When bulk InP (F-43m) in which Sc substitutes for 6.25% of the In (N_Sc = 1.2×10²¹ cm⁻³) (periodic array of neutral dopants, at the undoped r2SCAN+rVV10 lattice, site symmetry -43m) is calculated with r²SCAN (remark: not checked against measurements), the mean radius R1 of the first coordination shell of Sc is 2.550 Å, the distance of Sc from the ideal lattice position is 0.00 Å and the mean bond distance between the atom to be replaced and its first neighbours in the perfect host crystal is 2.549 Å.